| Formula | System | Method | Remark | Arrhenius parameter Ea of molecular desorption at 400 °C [eV] | Decadic logarithm of the molecular desorption rate constant in s⁻¹ at 250 °C | Decadic logarithm of the molecular desorption rate constant in s⁻¹ at 400 °C | Decadic logarithm of the molecular desorption rate constant in s⁻¹ at 550 °C |
|---|---|---|---|---|---|---|---|
| clean W(110) | MoO2Cl2 adsorbed on a full inhibitor layer of (dimethylamino)trimethylsilane (bound by SiMe3(NMe2) → SiC5H14N* + ½ H2; 2.0 per nm²), in-plane cell area 1.48 nm² | transition-state theory on rev-vdW-DF2//r2SCAN+rVV10 | not checked against measurements; with estimated vibrations | 1.34 | 5.1 | 8.0 | 9.8 |